At the optB88-vdW level, the (010) face of Bi4 Ca1 Y3 (P2/c) (8.8 Å film) shows a near-Fermi-level density of states (DOS, window half-width ≈ 0.2 eV) of 0.435 states/eV per atom.
At the vdW-DF-cx level, the (100) surface of Ti3Zr2C2N3 (C2/m) (4.5 Å film) shows a vacuum work function of 3.66 eV.
At the MACE-MPA-0 (machine-learned potential) level, Ag3 La5 (P4/mmm) shows a wavenumber of the lowest-lying optical phonon at the Brillouin zone centre (negative if imaginary) of 29.27 1/cm.
At the r²SCAN level, Al1 Br6 Ti1 (R$\bar{3}$) shows a near-Fermi-level density of states (DOS, window half-width ≈ 0.4 eV) of 0.335 states/eV per atom, a DOS spin polarization near E$_F$ of 99.99 % and a max. atomic spin moment m$_s$ of 0.930 μB.
At the PET-OMat-S (machine-learned potential) level, a neutral Ni vacancy in PdNi2S4 (I41/amd) (28-atom cell, from the pure elements) shows a formation enthalpy of 2.77 eV.
According to GGA-PBEsol, a nitrogen-on-oxygen substitution (NO) (site 4 of 4) in ordered ScTa$_{0.5}$Nb$_{0.5}$O$_4$ (C2) (1 in 32) (remark: doubtful: this method may have relaxed the cell to another structure than the given one) has an energy of substitution of 5.39 eV.
At the SevenNet-0 (machine-learned potential) level, S substituting for O (site 1 of 2) in Ir2CuO6 (P42/mnm) (1 in 24) shows an energy of substitution of 2.22 eV.
According to OFR2, Al3 Ca2 Pd1 (P6$_3$/mmc) has a near-Fermi-level density of states (DOS, window half-width ≈ 0.4 eV) of 0.402 states/eV per atom.
According to HSE, the (100) surface of CaPtZnAl2 (I4mm) (12.4 Å film) has a vacuum work function of 3.90 eV.
At the GAM level, a cadmium-on-zinc substitution (CdZn) in Ag5 Ca2 Zn2 (P4/mmm) (1 in 8) (remark: doubtful: it includes the strain energy of another functional's geometry) shows an energy of substitution of 0.07 eV.
According to GGA-PBEsol, a phosphorus-on-bismuth substitution (PBi) (site 1 of 2) in ordered Sc$_2$As$_{0.5}$Sb$_{0.5}$Bi (P2/m) (1 in 8) has a near-Fermi-level density of states (DOS, window half-width ≈ 0.4 eV) of 0.250 states/eV per atom.
At the rev-vdW-DF2 level, a bromine-on-sulfur substitution (BrS) (site 2 of 3) in Al1 P1 S3 Se1 (P1) (1 in 18) shows a total spin moment per cell of 1 μB and a max. atomic spin moment m$_s$ of 0.222 μB.